Simulation summary

We ran r2SCAN with HSE06 band edges on W on Y's site in Y2WO6 (P212121) (site 4a at 0.02 0.1 0.47) and found that its unpaired electrons (charge -1) is 2. When nickel on the calcium site (Ni(Ca)) in NiCa4O6 (R-3c) (at (0, 0, 0.25), Wyckoff 6a) is calculated with r2SCAN with HSE06 band edges (remark: further charges may be stable), the unpaired electrons (charge +2) is 0.00 and the unpaired electrons (charge 0) is 2. When Hf vacancy in Hf3ZrO8 (I-42m) (site 4d at 0 0.5 0.25) is calculated with r2SCAN with HSE06 band edges (remark: From another starting structure this defect rearranged the whole cell, so a lower form exists, its energies are upper limits, and its levels may be wrong), the unpaired electrons (charge 0) is 0.00, the unpaired electrons (charge -1) is 1 and the unpaired electrons (charge -2) is 0.00. When interstitial H in Mg3ZnO4 (Cmmm) is calculated with r2SCAN with HSE06 band edges, the unpaired electrons (charge +1) is 0.00, the unpaired electrons (charge 0) is 1 and the unpaired electrons (charge -1) is 0.00. We ran r2SCAN with HSE06 band edges on a tin dopant on a gallium site (Sn(Ga)) in Ga2BaSi2O8 (C2/c) (on the 8f position with (x, y, z) = (0.08, 0.12, 0.53)) and found that its unpaired electrons (charge +1) is 0.00, its unpaired electrons (charge 0) is 1 and its unpaired electrons (charge -1) is 0.00. We ran r2SCAN with HSE06 band edges on a silicon vacancy (V(Si)) in Ta6Sr3Si4O26 (P-62m) and found that its unpaired electrons (charge +4) is 2. When a vanadium vacancy (Vac(V)) in VCa3N3 (Cmcm) is calculated with r2SCAN with HSE06 band edges, the unpaired electrons (charge +1) is 2. When an arsenic vacancy (V(As)) in zircon-type holmium(III) arsenate is calculated with r2SCAN with HSE06 band edges, the unpaired electrons (charge +3) is 2. We ran r2SCAN with HSE06 band edges on a titanium self-interstitial (Ti(i)) in normal spinel dimagnesium titanate and found that its unpaired electrons (charge 0) is 2. When niobium on the gallium site (Nb(Ga)) in gallium orthoniobate (GaNbO4) (C2/m) is calculated with r2SCAN with HSE06 band edges (remark: further charges may be stable), the unpaired electrons (charge -2) is 2. When interstitial Sc in ScInO3 (R-3) is calculated with r2SCAN with HSE06 band edges (remark: further charges may be stable), the unpaired electrons (charge +1) is 0.00. When a hafnium vacancy (V(Hf)) in HfNa2Si2O7 (P-1) is calculated with r2SCAN with HSE06 band edges, the unpaired electrons (charge +2) is 2.